rVV10 run on BiSbTe3 (Cm) finished: volume = 35.6 Å³ per atom
PBEsol run on zinc tin diphosphide (P-4m2), under biaxial strain of +2% in the (001) plane, other dimensions fixed finished: energy relative to the unstrained cell = 8.520 meV/atom, mean in-plane stress, positive in tension = 3.059 GPa
r2SCAN run on Sn2CuNiCo (P3m1), -2% isotropic strain within the (11-20) plane finished: strain normal to the (11-20) plane = 1.663 %
LDA run on AlLa2Si (Amm2) finished: density of states within about 0.2 eV of the Fermi level = 0.987 states/eV per atom, mean Fermi velocity = 2.452 10⁵ m/s